Simulation summary

| compound | space group | case | method | remark | work function Φ [eV] |
|---|---|---|---|---|---|
| trigonal CaCu2As2 (11-20) surface | No. 164 | film 8.0 angstroms in thickness | GGA-PBEsol | - | 4.2 |
| BaRh2In | - | slab model of the (10-10) surface, thickness t ≈ 12 Å (ordered-cell indices), Co substitution at the outermost Rh sites | GGA-PBEsol | - | 3.2 |
| cubic Rh3Ni (111) surface | No. 221 | film 6.4 angstroms in thickness | DFT-LDA | doubtful | 5.3 |
| BaPt2Sb2 | C2/m | (110) surface, 9.5 Å film | r2SCAN+rVV10+SOC | - | 3.9 |
| monoclinic Ba2YS3 (010) surface | No. 12 | film 12.6 angstroms in thickness | HSE | - | 2.2 |
| tetragonal TiW8 (100) surface | No. 139 | film 9.5 angstroms in thickness | GGA-PBEsol | - | 4.4 |
| trigonal Ru3RhPt2 (11-20) surface | No. 156 | film 8.1 angstroms in thickness | MVS | - | 4.6 |
| Ir2Rh | - | slab model of the (001) surface, ~11 Å thick | v2-sregTM | - | 5.4 |
| Au7Ag6 | R-3m | (10-11) surface, 13.9 Å film | HSE | - | 4.5 |
| monoclinic IrCo5 (010) surface | No. 8 | film 6.4 angstroms in thickness | GGA-PBEsol | - | 4.6 |
| monoclinic TaPt3Ni (110) surface | No. 15 | film 8.5 angstroms in thickness | r²SCAN | - | 4.9 |
| tetragonal TiV2N (100) surface | No. 129 | film 6.0 angstroms in thickness | HSE | - | 3.4 |
| orthorhombic Cu2AlTeSe2 (100) surface | No. 36 | film 17.7 angstroms in thickness | r2SCAN+D3(BJ) | - | 5.6 |
| orthorhombic LaRhGe2 (001) surface | No. 63 | film 4.3 angstroms in thickness | vdW-DF2 | - | 3.8 |
| trigonal TiTaW (11-20) surface | No. 156 | film 11.3 angstroms in thickness | r²SCAN | - | 4.7 |
| trigonal AgCuAl3 (10-10) surface | No. 164 | film 11.0 angstroms in thickness | BLYP | - | 3.9 |